When the S interstitial in cobalt nickel silicide (CoNi7Si8) (P-1, #2) is calculated with DFT-r2SCAN (remark: with one Si atom pushed out of its site), the relaxation volume of one S interstitial is 20.0 Å^3.

We ran r2SCAN+rVV10 on a (001) slab of cesium gold telluride (CsAuTe) (Pmma, #51) and found that its ionization potential is 3.62 eV.

When K2Ta4O11 (R-3c) is calculated with DFT-HSE06, the theoretical smallest direct band-gap energy E_g,dir is 5.05 eV.

When a (001) slab of sodium manganese fluoride (Na2MnF8) (Pnma, #62) is calculated with HSE06, as a correction to r2SCAN+rVV10 (remark: the crystal distorts in a learned potential), the HSE06-calculated ionization energy (IE) is 10.00 eV and the hybrid-functional (HSE06) electron affinity at the most stable facet is 7.98 eV.

When Ag2CdSiTe2Se2 (C2, #5) is calculated with r2SCAN+rVV10, the density ρ is 5.73 g/cm^3, the E_hull (compound itself excluded from the hull) is 60 meV atom⁻¹ and the E_coh is 3.15 eV/atom.

We ran DD-r2SCANH with spin-orbit coupling on silver indium aluminum telluride (Ag2InAlTe4) (I-4, #82) and found that its lowest direct band-to-band transition energy minus band gap in DD-r2SCANH is 0.00 eV.

When intermetallic BaZnIn (C2/m, #12) is calculated with r2SCAN+rVV10, the density ρ is 6.17 g/cm^3, the E_hull (compound itself excluded from the hull) is 58 meV atom⁻¹, the E_coh is 2.60 eV/atom and the DOS(E_F) is 0.78 per eV per atom.

We ran evGW0 from r2SCAN on Mg2P2Se6 (R-3) and found that its evGW0 direct band gap is 3.78 eV.

When intermetallic HfW (Cmmm, #65) is calculated with DFT-r2SCAN, the shear modulus μ is 60 GPa and the Young modulus is 163 GPa.

We ran DFT-r2SCAN on CrTe7S7O29(SO3) (P1, #1) and found that its V/N is 14.9 Å³/atom.

We ran a search for other structures (r2SCAN, from learned potentials' guesses) on yttrium zirconium nitride (Y2Zr2N3) (C2/m, #12) and found that its ΔE from this crystal to the lowest-energy alternative found by structure search is 10 meV atom⁻¹.

When the (101) surface of Al2TeS5 (P1) is calculated with r2SCAN+rVV10 (remark: may be polar), the specific surface energy is 0.45 J/m2.

We ran DFT-r2SCAN on YTiSbO6 (P-31c, #163) and found that its V/N is 12.5 Å³/atom.

When rubidium gold sulfide (Rb4AuS) (R-3m, #166) is calculated with r2SCAN+rVV10 (remark: the magnetic order is undecided), the net magnetization is 0.13 μ_B/atom.

We ran DFT-HSE06 on zinc hafnium oxide (Zn2HfO4) (C2/m, #12) and found that its formation enthalpy is -2.38 eV/atom.

We ran DFT-r2SCAN on the intermetallic Zr4PtAl (103) surface (I422, #97) and found that its specific surface energy is 1.89 J/m2.

When a neutral vacant Ti site in ilmenite-type CdTiO3 is calculated with DFT-r2SCAN, the vacancy-induced change in total magnetic moment is 0.00 Bohr magnetons.

We ran DFT-HSE06 on Cu16NbP15N32 (I-4, #82) and found that its theoretical band gap E_g is 2.87 eV.

We ran G0W0 from r2SCAN on Ga2SeS (P-3m1, #164) (start: r²SCAN) and found that its lowest direct r2SCAN+G0W0 bandgap is 2.57 eV and its difference between the direct and fundamental band gaps (G0W0 from r2SCAN) is 0.18 eV.

When the intermetallic Th2Tl (211) surface (I4/mcm, #140) is calculated with DFT-r2SCAN, the work function φ is 3.55 eV.

We ran DFT-r2SCAN on a neutral vacant Si site in BaSiN2 (Cmce, #64) and found that its vacancy-induced change in total magnetic moment is 0.00 Bohr magnetons.

When Sr4OF6 (P4_2/nmc, #137) is calculated with DFT-r2SCAN, the position of the hole polaron level relative to the valence band edge is 2.57 eV and the E_ST (hole) is 1.23 eV.

We ran r2SCAN+rVV10 on HgCd2Se2S (Cmc2_1, #36) and found that its formation enthalpy is -0.56 eV/atom.

As measured, K2Ag2GeSe4 (orthorhombic) has a band gap of 2.0 eV. We ran DFT-HSE06 on K2Ag2GeSe4 (Fddd) and found that its theoretical band gap E_g is 2.07 eV.

We ran TASK on Au2GaBO4 (I-4) and found that its theoretical band gap E_g is 0.00 eV.

We ran DFT-r2SCAN on barium strontium titanium oxide (Ba3SrTi4O12) (I4mm, #107) and found that its density ρ is 5.77 g/cm^3, its E_hull (compound itself excluded from the hull) is 6 meV atom⁻¹ and its E_coh is 6.45 eV/atom.

When scandium gold nitride (Sc3AuN) (Pm-3m, #221) is calculated with DFT-r2SCAN, the V/N is 16.8 Å³/atom.

When neodymium tin telluride (Nd2SnTe) (I4_1/amd, #141) is calculated with DFT-r2SCAN, the minimum anti-site pair energy is 0.28 eV.

We ran r2SCANh on Ge23O44(PO4) (C2, #5) and found that its V/N is 13.6 Å³/atom.

When the (110) surface of Zr4CN (Imma) is calculated with DFT-r2SCAN, the specific surface energy is 1.71 J/m2.

When RhGeTe (Pbca, #61) is calculated with DFT-r2SCAN, the net magnetization is 0.00 μ_B/atom.

When intermetallic EuCu2Al3 (P6/mmm, #191) is calculated with DFT-r2SCAN, the shear modulus μ is 67 GPa and the Young modulus is 161 GPa.